PbCrS2 in P4/nmm
functional: mBEEF
magnetic moment per atom: 0.99 μ_B/atom

Ta2GaSi in P63/mmc
functional: PET-OMat-S (machine-learned potential)
compression modulus: 150 GPa

ordered Ta0.5Nb0.5 in P4/nmm, tetragonal
functional: r2SCAN+SOC
density of states within about 0.4 eV of the Fermi energy: 1.319 states/eV per atom
relative energy vs. Fd-3m ordering: -10.52 meV/atom

Nb3MoRu2 in P4/mmm, tetragonal
functional: PBEsol
stiffness matrix element C44: 79.05 GPa
Poisson's ratio from the Hill-averaged bulk and shear moduli: 0.357
speed of sound (longitudinal, polycrystalline): 5.892 km s⁻¹
S-wave velocity of the polycrystalline material: 2.775 km s⁻¹
ΘD (elastic): 371.0 K

In5AlP5As in P3m1, on the lattice of In5AlP5Sb
functional: GW (G₀W₀@r2SCAN)
calculated electronic band gap: 0.95 eV

C10H12Cl2AgN4O2 in P-1, triclinic, at a pressure of 3 GPa
functional: rVV10
V/N: 9.2 A^3/atom

C2N2S in Pbca, orthorhombic, (100) biaxial strain, ε∥ = +3%, ε⊥ = 0
functional: r2SCAN+D3(BJ)-ATM
me*: 1.79 m_e

Cd7SSe5Te in R3m, rhombohedral
functional: vdW-DF2
density of states within about 0.4 eV of the Fermi energy: 0.230 states/eV per atom

Au3BiTe4 in C2/m
functional: LDA
density of states within about 0.2 eV of the Fermi energy: 0.335 states/eV per atom

C51H33Cl3O4S4 in P1, at 2 GPa
functional: rVV10
me*: 4.59 m_e

Pd2AuMg in P42/mmc
functional: r2SCAN
V/N: 15.9 A^3/atom

SOI2 in P21/m, monoclinic
functional: r2SCAN+D4
me*: 1.04 m_e